Calculated properties

Task: estimate the LDA result for a film with its surfaces parallel to the (11$\bar{2}$0) planes of MgAl (~9 Å thick ({110} of the parent cubic lattice), outermost Mg replaced by Zn).
Answer: work function 4.48 eV